Computed values

La3Pd3Au2 (#189)
functional: r2SCAN meta-GGA
abs(C_Q) for Pd: 331 MHz
highest pure quadrupole resonance frequency of palladium: 94.2 MHz